Calculated properties

formula & space group & method & result \\
\hline
Al$_2$Au$_4$CuMg & R$\bar{3}$m, No. 166 & r2SCAN & width of hyperbolic range 0.00 eV; mean interband ε2 from 800 to 2500 nm 21 \\
Hf3NbMn4 & Pmmm & r2SCAN & mean Bader charge (Hf) 1.03 e; mean Bader charge (Nb) 0.34 e; mean Bader charge (Mn) -0.86 e \\
Fe2PS3 & Pm & r2SCAN & net moment 0.00 μB/atom \\
Au$_5$La$_4$Ba & P4/mmm, No. 123 & r2SCAN & states at Fermi level with spin-orbit coupling 0.71 per eV per atom \\
BeCaNaSi$_2$O$_6$F & P2$_1$2$_1$2$_1$, No. 19 & r2SCAN & gap slope with pressure 54.0 meV/GPa; calculated gap slope with log volume -5.26 eV; calculated least direct gap slope with log volume -5.00 eV; hydrostatic bulk modulus 97.4 GPa \\
ZrSrO$_3$ & C2/m, No. 12 & r2SCAN & electron density of states mass 0.54 m_e; effective density of conduction states at 300 K 9.8e+18 per cm³; distance to the next conduction band 0.93 eV; hole mass 4.4 m_e; hole density of states mass 8.0 m_e; effective density of valence states at 300 K 5.6e+20 per cm³ \\
YKO$_2$ & R$\bar{3}$m, No. 166 & r2SCAN & mean Bader basin volume (K) 18.5 Å³; mean Bader basin volume (Y) 12.8 Å³; mean Bader basin volume (O) 16.4 Å³ \\
Eu$_3$S$_2$F$_4$ & I4/mmm, No. 139 & r2SCAN & energy of formation -3.40 eV/atom \\